Simulation summary

orthorhombic Pb₄SnSe₂Te₃ (Imm2), V_Se⁰ defect (site 1 of 2), 30-atom supercell, referenced to the pure elements by r2SCAN+SOC (remark: doubtful: it includes the strain energy of another functional's geometry) → ΔEf 2.21 eV
monoclinic CrPO₅ (Cc) by PBEsol → maximum site-projected spin moment 0.787 Bohr magnetons